First-principles data

vdW-DF2 run on Tl₃VSeS₃ (space group R3m) finished: energy of formation = -0.8 eV per atom
PBEsol run on In3Al2N4As (space group R3m), -3% biaxial strain in the (10-10) plane finished: density of states within about 0.2 eV of the Fermi level = 0.058 states/eV per atom, energy relative to the unstrained cell = 19.35 meV/atom, mean in-plane stress, positive in tension = -6.383 GPa